Simulation summary

1. SnRbCsBr$_{6}$ [F$\bar{4}$3m], (110) surface, 7.9 Å film: PBE+D3(BJ) (remark: doubtful: it includes the strain energy of another functional's geometry) surface energy γ 0.20 J/m2
2. Co$_{3}$Nb [P6$_{3}$/mmc], (0001) surface, 4.1 Å film: RPBE (remark: doubtful: it includes the strain energy of another functional's geometry) surface energy γ 2.35 J/m2
3. tin monoxide [Pmn2$_{1}$], ultrathin sheet, 2 layers: rev-vdW-DF2 ⟨d$_{NN}$⟩ 2.147 Å, thickness d from the bottommost to the topmost atom 8.597 Å, average interlayer distance d 5.907 Å
4. Cd$_{4}$MgSe$_{5}$ [R3m]: PET-OMat-S (machine-learned potential) lowest optical phonon frequency at Γ (imaginary shown as negative) 25.10 1/cm
5. GaAlN2 [Pmc21], Zn substituting for Al, 1 in 8: DFT (PBE) lattice parameter a 3.185 Å, length of lattice vector b 5.503 Å, unit-cell parameter c 5.166 Å, average bond length at the dopant site (4 nearest neighbors) 2.026 Å, per-atom volume change ΔV/V$_{0}$ 1.027 %
6. Bi2Te3 [R-3m], sheet, 1 layer: r2SCAN meta-GGA valence band maximum below the vacuum level 5.57 eV; vs expt.: Bi2Te3 (R-3m): ionisation energy 5.3 eV (photoemission threshold)
7. Al$_{2}$In$_{3}$As$_{5}$ [Imm2]: PET-OMAD-S (machine-learned potential) E$_{form}$ -0.28 eV atom⁻¹
8. NbTaSc$_{2}$N$_{4}$O$_{2}$ [Amm2]: r2SCAN+rVV10 (remark: doubtful: it includes the strain energy of another functional's geometry) E$_{form}$ -2.06 eV atom⁻¹